r2SCAN with spin–orbit coupling predicts that conduction electrons in orthorhombic HgCd₂Se₂S (Cmc2₁) (remark: The undoped crystal's own electrons and holes change the coefficient by 10 μV/K or more up to 10¹⁸ per cm³ at 900 K, and the second set's often at heavier doping and lower temperature too. Those values hang on the gap, and on giving electrons and holes the same relaxation time. r2SCAN usually makes a gap too narrow. HSE06 gives these bands a gap of 1.11 eV) has a Seebeck coefficient at 900 K (doping 1e+18 per cm³) of -304 μV/K and a Seebeck coefficient at 900 K (doping 1e+19 per cm³) of -157 μV/K.

r2SCAN with spin–orbit coupling gives electrons in NaCuO (I4/mmm) a highest power factor over relaxation time (300 K) of 12 ×10¹⁰ W/(m K² s), a highest power factor over relaxation time (600 K) of 30 ×10¹⁰ W/(m K² s) and a highest power factor over relaxation time (900 K) of 43 ×10¹⁰ W/(m K² s).

r²SCAN gives tetragonal Nb₃Si₂ (niobium silicide) (P4/mbm) a rms displacement along one axis at 298 K (Nb) of 0.059 Å and a rms displacement along one axis at 298 K (Si) of 0.060 Å.

r2SCAN+U predicts that monoclinic CaNi₂O₄ (calcium nickel oxide) (P2/c) has an isochoric specific heat at 298 K of 0.594 J/(g K).

r²SCAN gives orthorhombic Sm₂SiO₄Se (Pbcm) a highest phonon frequency of 994 cm-1, a highest longitudinal phonon frequency at gamma of 986 cm-1, a mean phonon frequency of 365 cm-1, a Debye temperature of the mean phonon frequency of 700 K, a widest phonon gap of 242 cm-1 and a zero point energy of 67.8 meV/atom.

r²SCAN gives behierite (tantalum borate) a rms displacement at 298 K (Ta, c) of 0.040 Å, a rms displacement at 298 K (Ta, perpendicular to c) of 0.043 Å, a rms displacement at 298 K (B, c) of 0.051 Å, a rms displacement at 298 K (B, perpendicular to c) of 0.058 Å, a rms displacement at 298 K (O, c) of 0.053 Å and a rms displacement at 298 K (O, perpendicular to c) of 0.064 Å.

r2SCAN with spin–orbit coupling predicts that conduction electrons in monoclinic BaNbF₇ (barium niobium fluoride) (P2₁/m) (remark: The electrons are so heavy that they may hop rather than move in bands, which the calculation assumes) has a highest power factor over relaxation time (300 K) of 4.2 ×10¹⁰ W/(m K² s), a highest power factor over relaxation time (600 K) of 2.8 ×10¹⁰ W/(m K² s) and a highest power factor over relaxation time (900 K) of 2.0 ×10¹⁰ W/(m K² s).

r2SCAN+U and HSE06 predicts that ZrV3O9 (Cc) has a largest longitudinal e of 0.26 C/m², a largest longitudinal d of 4.1 pC/N, a largest shear d of 5.8 pC/N, a size of hydrostatic d of 5.4 pC/N, a largest longitudinal g of 32.6 mV m/N and a largest thickness coupling k2 of 1.0 %.

r²SCAN predicts that monoclinic Sr₂NdBiO₆ (strontium neodymium bismuth oxide) (P2₁/c) (at 300 K) has a lattice thermal conductivity within one 100 nm grain (a) of 1.9 W/(m K), a lattice thermal conductivity within one 100 nm grain (b) of 1.9 W/(m K) and a lattice thermal conductivity within one 100 nm grain (c) of 1.8 W/(m K).

r²SCAN gives tetragonal Ba-Bi compound Ba₂Bi (I4/mmm) a resistivity at 300 K (a) of 86 μΩ cm and a resistivity at 300 K (c) of 1100 μΩ cm.

r²SCAN gives TbAsSe (Pnma) (at 300 K) a frequency below which heat is carried (50%) of 77 cm-1 and a frequency below which heat is carried (90%) of 141 cm-1.

r2SCAN with spin–orbit coupling gives holes in triclinic AgIn₃Se₅ (silver indium selenide) (P1) (remark: The undoped crystal's own electrons and holes change the coefficient by 10 μV/K or more up to 10¹⁸ per cm³ at 900 K, and the second set's often at heavier doping and lower temperature too. Those values hang on the gap, and on giving electrons and holes the same relaxation time. r2SCAN usually makes a gap too narrow. HSE06 gives these bands a gap of 1.28 eV) a Seebeck coefficient at 900 K (doping 1e+18 per cm³) of 479 μV/K, a Seebeck coefficient at 900 K (doping 1e+19 per cm³) of 501 μV/K, a Seebeck coefficient at 900 K (doping 1e+20 per cm³) of 311 μV/K and a Seebeck coefficient at 900 K (doping 1e+21 per cm³) of 141 μV/K.

r2SCAN+rVV10 and r2SCAN predicts that AuAl5Te8 (P-42m) has a largest shear thickness coupling k2 of 0.4 %, a largest clamped film e31f of 0.14 C/m² and a largest harvesting figure of 0.2 GPa.

r2SCAN with spin–orbit coupling gives holes in CuSnSbSe3 (P21/m) (remark: The undoped crystal's own electrons and holes change the coefficient by 10 μV/K or more up to 10¹⁹ per cm³ at 600 K and up to 10²⁰ at 900 K, and the second set's often at heavier doping and lower temperature too. Those values, of which some even have their sign reversed, hang on the gap, and on giving electrons and holes the same relaxation time. r2SCAN usually makes a gap too narrow. HSE06 gives these bands a gap of 0.66 eV) a Seebeck coefficient at 600 K (doping 1e+18 per cm³) of 122 μV/K, a Seebeck coefficient at 600 K (doping 1e+19 per cm³) of 361 μV/K, a Seebeck coefficient at 600 K (doping 1e+20 per cm³) of 204 μV/K and a Seebeck coefficient at 600 K (doping 1e+21 per cm³) of 63 μV/K.

r²SCAN predicts that tetragonal BeZnSn₂As₄ (beryllium zinc tin arsenide) (I4̄2m) (remark: without LO-TO splitting) has a highest zone-center phonon frequency of 483 cm-1.

HSE06 with spin–orbit coupling gives conduction electrons in tetragonal HZO (P4/nbm) a Seebeck coefficient at 300 K (doping 1e+18 per cm³) of -468 μV/K, a Seebeck coefficient at 300 K (doping 1e+19 per cm³) of -274 μV/K, a Seebeck coefficient at 300 K (doping 1e+20 per cm³) of -106 μV/K and a Seebeck coefficient at 300 K (doping 1e+21 per cm³) of -26 μV/K.

r²SCAN gives NiRhAs (P4/nmm) a plasma energy of 3.3 eV, a root mean square Fermi speed of 0.64 ×10⁶ m/s, a states of both spins at Fermi level of 0.13 per eV per atom, an electron phonon coupling lambda of 0.12, a transport electron phonon coupling of 0.14 and a phonon energy below which half of the transport coupling lies of 14 meV.

r2SCAN+rVV10 gives monoclinic digallium pentatelluride (C2/m) (at 300 K) a frequency below which heat is carried (50%) of 34 cm-1 and a frequency below which heat is carried (90%) of 87 cm-1.

r2SCAN+U gives Cu2NiO4 (C2/c) a rms displacement along one axis at 298 K (Cu) of 0.063 Å, a rms displacement along one axis at 298 K (Ni) of 0.078 Å and a rms displacement along one axis at 298 K (O) of 0.076 Å.

r2SCAN with spin–orbit coupling gives electrons in KPrS2 (R-3m) a Seebeck coefficient at 900 K (doping 1e+18 per cm³) of -683 μV/K, a Seebeck coefficient at 900 K (doping 1e+19 per cm³) of -485 μV/K, a Seebeck coefficient at 900 K (doping 1e+20 per cm³) of -290 μV/K and a Seebeck coefficient at 900 K (doping 1e+21 per cm³) of -120 μV/K.

r²SCAN predicts that tetragonal Zn₅TeSe₄ (I4̄m2) has a static dielectric constant of 9.8.

r²SCAN gives tetragonal Na₅GdMo₄O₁₆ (sodium gadolinium molybdenum oxide) (I4₁/a) (at 300 K) a lattice thermal conductivity within one 100 nm grain (a) of 1.2 W/(m K), a lattice thermal conductivity within one 100 nm grain (b) of 1.2 W/(m K) and a lattice thermal conductivity within one 100 nm grain (c) of 1.1 W/(m K).

HSE06 with spin–orbit coupling predicts that holes in trigonal GeSi₇O₁₆ (P3₁21) (remark: The holes are so heavy that they may hop rather than move in bands, which the calculation assumes) has a highest power factor over relaxation time (300 K) of 3.6 ×10¹⁰ W/(m K² s), a highest power factor over relaxation time (600 K) of 6.2 ×10¹⁰ W/(m K² s) and a highest power factor over relaxation time (900 K) of 7.2 ×10¹⁰ W/(m K² s).

r2SCAN+U gives triclinic Co₂GeO₃ (P1̄) (at 600 K) a frequency below which heat is carried (50%) of 51 cm-1 and a frequency below which heat is carried (90%) of 166 cm-1.

r²SCAN gives SrSi2O5 (Cmce) (remark: without LO-TO splitting) a highest zone-center phonon frequency of 1123 cm-1.

r2SCAN with spin–orbit coupling predicts that holes in orthorhombic BaCaTaN₃ (barium calcium tantalum nitride) (Cmcm) has a Seebeck coefficient at 300 K (doping 1e+18 per cm³) of 657 μV/K, a Seebeck coefficient at 300 K (doping 1e+19 per cm³) of 461 μV/K, a Seebeck coefficient at 300 K (doping 1e+20 per cm³) of 278 μV/K and a Seebeck coefficient at 300 K (doping 1e+21 per cm³) of 123 μV/K.

r²SCAN gives MgInGaF6 (P312) a mean phonon frequency (Mg) of 343 cm-1, a mean phonon frequency (In) of 51 cm-1, a mean phonon frequency (Ga) of 253 cm-1 and a mean phonon frequency (F) of 297 cm-1.

HSE06 with spin–orbit coupling gives holes in tetragonal magnesium molybdate (I4₁/amd) a Seebeck coefficient at 300 K (doping 1e+18 per cm³) of 780 μV/K, a Seebeck coefficient at 300 K (doping 1e+19 per cm³) of 582 μV/K, a Seebeck coefficient at 300 K (doping 1e+20 per cm³) of 387 μV/K and a Seebeck coefficient at 300 K (doping 1e+21 per cm³) of 206 μV/K.

r2SCAN+rVV10 gives trigonal Sr₂TeI₂ (P3̄m1) a rms displacement along one axis at 298 K (Sr) of 0.140 Å, a rms displacement along one axis at 298 K (Te) of 0.128 Å and a rms displacement along one axis at 298 K (I) of 0.152 Å.

r2SCAN+U gives tetragonal Ca₄MnO₅ (calcium manganese oxide) (I4/m) a mean phonon frequency (Ca) of 247 cm-1, a mean phonon frequency (Mn) of 151 cm-1 and a mean phonon frequency (O) of 347 cm-1.

r²SCAN predicts that orthorhombic LiCdPO₄ (Pna2₁) has an electron Frohlich coupling of 2.73, an electron polaron binding of 153 meV, an electron polaron mass of 0.81 m_e and a mean longitudinal polar phonon of 54 meV.

r²SCAN gives orthorhombic Y₃GaO₆ (yttrium gallium oxide) (Cmc2₁) a largest longitudinal e of 0.27 C/m², a largest longitudinal d of 2.3 pC/N, a largest shear d of 5.6 pC/N, a size of hydrostatic d of 0.4 pC/N, a largest longitudinal g of 19.2 mV m/N and a largest thickness coupling k2 of 0.3 %.